Compound	System	Theory	Remark	Initial-state In 1s core-level shift (CLS) from the mean In binding energy in the defect-free film [eV]	ΔEB(In 1s, initial state) with respect to the same site in the defect-free cell [eV]
amorphous InGaZnO4 (cooled at 270 K/ps)	In atom (bonded to 5 O; 2.53 Å from the defect) at interstitial H (charge +1; as a hydroxyl; nearest metals Zn at 2.3 Å, In at 2.5 Å, Zn at 2.8 Å, In at 2.9 Å and Zn at 3.1 Å)	r²SCAN	not checked against measurements; a learned potential made the glass; without the cell's charged background, about 0.2 eV higher per unit of positive charge; with the core hole its sign may differ	0.04	0.35
amorphous In-Ga-Zn oxide (In:Ga:Zn = 5:1:6)	In atom (bonded to 5 O; 3.32 Å from the defect) at an O vacancy (charge +2; the missing O was bonded to 3 In; nearest metals In at 2.3 Å, In at 2.5 Å, In at 3.0 Å, In at 3.2 Å and In at 3.3 Å)	r²SCAN	not checked against measurements; a learned potential made the glass; includes a lasting rearrangement of the glass; without the cell's charged background, about 0.2 eV higher per unit of positive charge; with the core hole its sign may differ	0.10	0.00
amorphous InGaZnO_x (In/Ga/Zn molar ratio 3/1/2)	In atom (bonded to 6 O; to 7 O without the defect; 2.47 Å from the defect) at an O vacancy holding one H (charge +1; as H on metal; the missing O was bonded to 2 In, 1 Ga and 1 Zn; nearest metals Zn at 2.0 Å, In at 2.1 Å, Ga at 2.3 Å, In at 2.5 Å and Zn at 3.2 Å)	r²SCAN	not checked against measurements; a learned potential made the glass; without the cell's charged background, about 0.2 eV higher per unit of positive charge; with the core hole its sign may differ	0.42	0.29
amorphous In-Ga-Zn oxide (In:Ga:Zn = 3:2:1)	In atom (bonded to 6 O; 3.70 Å from the defect) at an O vacancy holding one H (charge +1; as H on metal; the missing O was bonded to 2 In and 1 Zn; nearest metals In at 1.9 Å, Zn at 2.3 Å, In at 2.6 Å, Ga at 2.9 Å and Ga at 3.3 Å)	r²SCAN	not checked against measurements; a learned potential made the glass; includes a lasting rearrangement of the glass; without the cell's charged background, about 0.2 eV higher per unit of positive charge; with the core hole its sign may differ	0.17	-0.08